Simulation summary

HSE06 gives Cl3Tc (space group C2/m) a theoretical direct gap Eg^dir of 1.82 eV.
r2SCAN gives F6GaKTl2 (space group Fm-3m) a 4s-projected electron count per Ga site in the occupied bands of 0.4, a gallium 4s band centre (filled states only, valence band top at zero) of -5.02 eV, a 4p-projected electron count per Ga site in the occupied bands of 0.6, a gallium 4p band centre (filled states only, valence band top at zero) of -3.35 eV, a 2p-projected electron count per F site in the occupied bands of 5.7 and a fluorine 2p band centre (filled states only, valence band top at zero) of -1.83 eV.
r2SCAN+rVV10 predicts that Ba2CeUSe6 (space group P21/c) has a NN U–Se separation of 2.73 Å, a NN Ce–Se separation of 2.90 Å and a NN Ba–Se separation of 3.26 Å.
r2SCAN predicts that EuTeO4 (space group P2) has a mean atoms-in-molecules (AIM) charge on Eu of 2.04 e, a mean atoms-in-molecules (AIM) charge on Te of 3.02 e and a mean atoms-in-molecules (AIM) charge on O of -1.26 e.
r2SCAN predicts that NiInNbSe3 (space group P21/m) has a NN Ni–Se separation of 2.36 Å, a NN Nb–Se separation of 2.51 Å and a NN In–Se separation of 3.00 Å.
r2SCAN+U gives F6FeInLi (space group P42nm) a me* (DOS) of 0.60 m0, a CB effective density of states at room temperature of 1.2e+19 cm^-3, an energy difference from the first conduction band to the next with the same spin of 1.15 eV, a m*_DOS,h of 31 m0, a NV (300 K) of 4.3e+21 cm^-3 and a valence-band separation Ev1 − Ev2 within the VBM spin channel of 0.00 eV.
r2SCAN+U predicts that K2FeTeO6 (space group R-3m) has an enthalpy of formation of -1.48 eV per atom.
r2SCAN gives Co3CuN (space group Pm-3m) a g(EF) of 0.34 per eV per atom.
r2SCAN gives GeO6RaTe (space group P-6c2) a me* (∥ ab) of 0.42 m0 and an electron effective mass along the c axis of 0.54 m0.
r2SCAN+U+rVV10 gives KHgCrCl6 (space group P-31c) an average QTAIM atomic volume of K of 21.4 Å³, an average QTAIM atomic volume of Hg of 20.1 Å³, an average QTAIM atomic volume of Cr of 9.1 Å³ and an average QTAIM atomic volume of Cl of 31.5 Å³.
r2SCAN predicts that Sc3CuS (space group Cmcm) has a G-modulus of 43.8 GPa, an elastic modulus of 112 GPa, a Poisson's ratio ν of 0.28, a volumetric mass density of 3.94 g cm⁻³, a bulk modulus of elasticity of 86.1 GPa and a universal anisotropy of 0.53.
r2SCAN gives Mo3Nb2W3 (space group Immm) a reflectance at 450 nm of 57 %, a reflectance at 550 nm of 56 %, a reflectance at 633 nm of 59 % and a reflectance at 650 nm of 60 %.
r2SCAN+U predicts that F8Na2NiPd (space group Cmmm) has an opposite-spin valence band edge below the VBM of 0.01 eV and an energy of the other spin channel's band edge above the conduction band minimum of 0.03 eV.
r2SCAN predicts that 119Sn Mössbauer spectroscopy of ErLiSn (space group P63mc) has a mean isomer shift δ with respect to CaSnO3 or SnO2 of 1.73 mm/s.
r2SCAN+rVV10 predicts that GdSe4SiTl (space group P21) has an energy above the convex hull of 0.0 meV per atom, a cohesive energy of 4.33 eV per atom, a volumetric mass density of 6.12 g cm⁻³ and a formation energy with SOC of -1.124 eV per atom.
r2SCAN gives Au2BaGaZn (space group I-4m2) an imaginary part of the interband dielectric function at 3 eV of 6.1 and an imaginary part of the interband dielectric function at 5 eV of 5.2.
r2SCAN predicts that Ba2RhIrZn6 (space group R-3m) has an imaginary part of the interband dielectric function at 0.5 eV of 43, an imaginary part of the interband dielectric function at 0.75 eV of 27, an imaginary part of the interband dielectric function at 1 eV of 20, an imaginary part of the interband dielectric function at 1.25 eV of 12, an imaginary part of the interband dielectric function at 1.5 eV of 10 and an imaginary part of the interband dielectric function at 2 eV of 9.3.
r2SCAN gives Sr2Pd4CuAs3 (space group P-4m2) a Sr 4d partial density of states at the Fermi level per eV per Sr atom of 0.36, a Pd 4d partial density of states at the Fermi level per eV per Pd atom of 0.40, a Cu 3d partial density of states at the Fermi level per eV per Cu atom of 0.13, an As 4s partial density of states at the Fermi level per eV per As atom of 0.037 and an As 4p partial density of states at the Fermi level per eV per As atom of 0.58.
r2SCAN predicts that AlB2O6Sc (space group R-3) has a non-SOC r2SCAN band gap of 4.97 eV.
r2SCAN predicts that La6Mg5Bi (space group Cmmm) has a real part of the dielectric function at 633 nm of -6.7 and a dielectric loss factor ε″ at 633 nm wavelength of 20.
r2SCAN+U+rVV10 shifted to the HSE06 gap gives FeI4Li2 (space group P-42m) a long-wavelength limit of the optical refractive index n∞ of 1.91, a high-frequency dielectric constant of 3.63, a 589 nm refractive index of 1.96, a long-wavelength birefringence of 0.018, a birefringence value (Δn) at λ = 589 nm of 0.021 and an Abbe number of 20.
r2SCAN gives Pt6SbTi (space group P4/mmm) a closest Pt–Pt contact distance of 2.75 Å, a NN Ti–Pt separation of 2.75 Å and a NN Pt–Sb separation of 2.81 Å.
r2SCAN + spin-orbit coupling gives Cl2IKO2 (space group Cmcm) a valence-band spin splitting Δv of 0.00 meV, a spin-splitting parameter α of the valence band of 0.00 eV Å, a magnitude of the conduction-band spin splitting of 0.00 meV and a linear spin-splitting coefficient of the conduction band of 0.00 eV Å.
r2SCAN+rVV10 gives Cl4InKRb2 (space group P2/m) a me* (DOS) of 0.73 m0, a CB effective density of states at room temperature of 1.6e+19 cm^-3, an energy separation to the next conduction band of 0.78 eV, a hole effective mass of 4.4 m0, a m*_DOS,h of 4.4 m0 and a NV (300 K) of 2.3e+20 cm^-3.
r2SCAN predicts that BRu2Sn2Sr (space group P4/mmm) has an atomic volume of 19.1 A^3/atom.
r2SCAN predicts that AsB2Mo5 (space group I4/mcm) has a mean atoms-in-molecules (AIM) charge on Mo of 0.58 e, a mean atoms-in-molecules (AIM) charge on B of -0.93 e and a mean atoms-in-molecules (AIM) charge on As of -1.04 e.
r2SCAN predicts that Au4Mg3Mn (space group P4/mmm) has an imaginary part of the interband dielectric function at 3 eV of 5.1 and an imaginary part of the interband dielectric function at 5 eV of 3.2.
r2SCAN+rVV10 predicts that Pt2S6Sb (space group C2/m) has an electric field gradient (EFG) Vzz at antimony nuclei of 8.04 ×10²¹ V/m², a ηQ(Sb) of 0.19, a modulus of the antimony nuclear quadrupole coupling e²Qq/h of 106 MHz and a highest pure quadrupole resonance frequency of antimony of 31.4 MHz.
r2SCAN gives V4MnRu5 (space group P4/mmm) an unscreened intraband plasma energy of 3.87 eV, a minimum unscreened ħω_p over polarizations of 2.63 eV, a position of the lowest plasmon resonance of 10.78 eV, a fraction of incident sunlight absorbed by an opaque specimen of 37 %, a visible light transmission (VLT) through a 10 nm film of 9 % and a width of the hyperbolic frequency range of 0.00 eV.
r2SCAN gives Cu2CmO4 (space group I41/a) a theoretical SOC-corrected band gap of 0.35 eV.
HSE06 gives Ba11O23W4 (space group P1) a theoretical VBM–CBM gap of 4.59 eV.
r2SCAN predicts that KLuO8S2 (space group R-3) has a 3p-projected electron count per S site in the occupied bands of 1.2, a sulfur 3p band centre (filled states only, valence band top at zero) of -6.00 eV, a 2p-projected electron count per O site in the occupied bands of 4.9 and an oxygen 2p band centre (filled states only, valence band top at zero) of -2.65 eV.